First-principles data

An O atom (bonded to 1 In, 1 Ga and 2 Zn; 3.32 Å from the defect) at an O vacancy holding two H (charge +2; as one H on metal and a hydroxyl; the missing O was bonded to 2 In, 1 Ga and 1 Zn; nearest metals Zn at 1.8 Å, Ga at 1.9 Å, In at 2.8 Å, In at 2.8 Å and In at 3.2 Å) in amorphous In-Ga-Zn oxide (In:Ga:Zn = 3:2:1) was studied in r²SCAN (remark: such values missed their lab check; a learned potential made the glass; the sign means little, as η is near 1), where its ¹⁷O QCC (C_Q) equals -1.96 MHz and its asymmetry η_Q of the quadrupole coupling tensor equals 0.99.
An O atom (bonded to 2 In and 2 Zn; 3.12 Å from the defect) at an O vacancy (charge 0; the missing O was bonded to 3 In and 1 Zn; nearest metals In at 1.7 Å, Zn at 1.9 Å, In at 2.5 Å, In at 2.6 Å and In at 3.2 Å) in amorphous 2:1:3 indium-gallium-zinc oxide was studied in r²SCAN (remark: such values missed their lab check; a learned potential made the glass; includes a lasting rearrangement of the glass), where its ¹⁷O QCC (C_Q) equals 1.22 MHz and its asymmetry η_Q of the quadrupole coupling tensor equals 0.84.
An O atom (bonded to 2 In and 2 Zn; 3.07 Å from the defect) at an O vacancy holding one H (charge +1; as H on metal; the missing O was bonded to 3 In and 1 Zn; nearest metals In at 2.0 Å, Zn at 2.0 Å, In at 2.3 Å, In at 2.4 Å and Ga at 3.2 Å) in amorphous In-Ga-Zn oxide (In:Ga:Zn = 2:1:1) was studied in LAK on r2SCAN geometries (remark: such values missed their lab check; a learned potential made the glass), where its ¹⁷O QCC (C_Q) equals 2.23 MHz.
An O atom (bonded to 2 In, 1 Ga and 1 Zn at 1.86 to 2.30 Å) in a-InGaZnO4 obtained at a quenching rate of 3 K ps⁻¹ (pristine, quenched model 6) was studied in HSE06 on r2SCAN geometries (remark: such values missed their lab check; a learned potential made the glass), where its ¹⁷O QCC (C_Q) equals -3.21 MHz.
An O atom (bonded to 1 In and 2 Ga at 1.83 to 2.21 Å) in amorphous In-Ga oxide (In:Ga = 1:5) (defect-free, quenched sample 4) was studied in HSE06 on r2SCAN geometries (remark: such values missed their lab check; a learned potential made the glass), where its ¹⁷O QCC (C_Q) equals -4.51 MHz.
An O atom (bonded to 2 In and 1 Ga; to 3 In and 1 Ga without the defect; 2.85 Å from the defect) at an O vacancy holding one H (charge +1; as H on metal; the missing O was bonded to 1 In and 2 Ga; nearest metals Ga at 1.9 Å, Ga at 2.5 Å, In at 2.6 Å, In at 2.9 Å and Ga at 3.6 Å) in amorphous indium gallium oxide with an atomic In:Ga ratio of 2:1 was studied in r²SCAN (remark: such values missed their lab check; a learned potential made the glass), where its ¹⁷O QCC (C_Q) equals 4.69 MHz and its asymmetry η_Q of the quadrupole coupling tensor equals 0.81.
An O atom (bonded to 4 In at 2.13 to 2.35 Å) in amorphous 3:1:1 indium-gallium-zinc oxide (pristine, quenched model 8) was studied in r²SCAN (remark: such values missed their lab check; a learned potential made the glass), where its ¹⁷O QCC (C_Q) equals 2.64 MHz and its asymmetry η_Q of the quadrupole coupling tensor equals 0.17.
Within r²SCAN, an O atom (neighbours Ga at 1.85 Å (which has 4 O), Zn at 2.09 Å (5 O), In at 2.10 Å (4 O); 3.0 Å from the defect) at an O vacancy holding one H (charge +1; as H on metal; the missing O was bonded to 3 In and 1 Ga; nearest metals Ga at 1.9 Å, In at 2.3 Å, In at 2.5 Å, In at 2.8 Å and In at 3.5 Å) in amorphous 10:1:1 indium-gallium-zinc oxide (remark: such values missed their lab check; a learned potential made the glass; the sign means little, as η is near 1) is found to have a ¹⁷O QCC (C_Q) of 3.99 MHz and an asymmetry η_Q of the quadrupole coupling tensor of 0.98.
An O atom (bonded to 2 In, 1 Ga and 1 Zn; 2.64 Å from the defect) at an O vacancy (charge 0; the missing O was bonded to 1 In, 1 Ga and 2 Zn; nearest metals Ga at 1.4 Å, Zn at 1.6 Å, Zn at 1.7 Å, In at 2.7 Å and Zn at 3.3 Å) in amorphous In-Ga-Zn oxide (In:Ga:Zn = 5:1:6) was studied in LAK on r2SCAN geometries (remark: such values missed their lab check; a learned potential made the glass), where its ¹⁷O QCC (C_Q) equals 3.28 MHz.
Within HSE06 on r2SCAN geometries, an O atom (bonded to 3 Ga and 1 Zn; to 2 Ga and 1 Zn without the defect; 1.76 Å from the defect) at an O vacancy holding one H (charge -1; as H on metal; the missing O was bonded to 3 Ga; nearest metals Ga at 1.5 Å, Ga at 2.0 Å, Zn at 2.7 Å, Ga at 2.8 Å and Zn at 3.4 Å) in amorphous gallium zinc oxide with an atomic Ga:Zn ratio of 2:1 (remark: such values missed their lab check; a learned potential made the glass; metals trap two of the electrons) is found to have a ¹⁷O QCC (C_Q) of 2.96 MHz.
Within HSE06 on r2SCAN geometries, an O atom (bonded to 1 In and 3 Zn at 1.91 to 2.22 Å) in amorphous indium zinc oxide with an atomic In:Zn ratio of 1:3 (pristine, quenched model 6) (remark: such values missed their lab check; a learned potential made the glass) is found to have a ¹⁷O QCC (C_Q) of -2.64 MHz.
Within LAK on r2SCAN geometries, an O atom (bonded to 3 Ga; 1.94 Å from the defect) at interstitial H (charge +1; as a hydroxyl; nearest metals Ga at 2.3 Å, Ga at 2.4 Å, Ga at 2.7 Å, Ga at 2.7 Å and Ga at 3.0 Å) in Ga2O3 with an amorphous structure (remark: such values missed their lab check; a learned potential made the glass) is found to have a ¹⁷O QCC (C_Q) of 4.72 MHz.